In3GaAl2Sb6 [Pmm2]
functional: PET-OMAD-S (machine-learned potential)
enthalpy of formation: -0.1 eV atom⁻¹

CsNaTe [P-6m2]
functional: vdW-DF-cx
enthalpy of formation: -1.1 eV atom⁻¹

LaPtNiSi [R3m]
functional: r²SCAN
enthalpy of formation: -0.9 eV atom⁻¹

Ti3SeS5 [R3]
functional: rev-vdW-DF2
remark: doubtful: it includes the strain energy of another functional's geometry
enthalpy of formation: -1.4 eV atom⁻¹